gray antimony (Sb), (10-10) biaxial strain, ε$_{∥}$ = +2%, ε$_{⊥}$ = 0 by DFT (PBEsol) → ⟨d$_{NN}$⟩ 2.929 Å, d$_{min}$(Sb–first shell) 2.929 Å, distance from antimony to the furthest atom in its first coordination sphere 3.391 Å
D022 NbAl$_{3}$, +2% axial strain along [110] at fixed cross-section by DFT (PBEsol) → ⟨d$_{NN}$⟩ 2.704 Å, d$_{min}$(Al–first shell) 2.704 Å, distance from aluminum to the furthest atom in its first coordination sphere 2.884 Å
SrCu$_{2}$P$_{2}$ (I4/mmm), constrained to the SrCu$_{2}$As$_{2}$ lattice by DFT (r2SCAN) → ⟨d$_{NN}$⟩ 2.600 Å, ⟨d⟩ from the P site to its 4 NNs 2.420 Å
Zr4CN3 (P4/mmm), on the lattice of Ti4CN3 by DFT (PBEsol) → ⟨d$_{NN}$⟩ 2.111 Å, ⟨d⟩ from the Zr site to its 6 NNs 2.113 Å
Cs$_{3}$Bi (Fm-3m) by DFT (r2SCAN) → ⟨d$_{NN}$⟩ 4.060 Å, unit-cell edge length a 9.376 Å, ⟨d⟩ from the Cs site to its 8 NNs 4.060 Å; vs expt.: a = 9.31 Å (BiF3 type)
α-Zr$_{2}$N$_{2}$S, (0001) biaxial strain, ε$_{∥}$ = +2%, ε$_{⊥}$ = 0 by DFT (PBEsol) → ⟨d$_{NN}$⟩ 2.288 Å, d$_{min}$(N–first shell) 2.150 Å, distance from nitrogen to the furthest atom in its first coordination sphere 2.159 Å
fcc Pt, shear strain of +2.4% between the [110] and [001] directions by DFT (PBEsol) → ⟨d$_{NN}$⟩ 2.747 Å, d$_{min}$(Pt–first shell) 2.747 Å, distance from platinum to the furthest atom in its first coordination sphere 2.794 Å
RbO$_{3}$Br (R3m), +1% (0001) biaxial strain by DFT (r2SCAN) (remark: doubtful) → ⟨d$_{NN}$⟩ 1.952 Å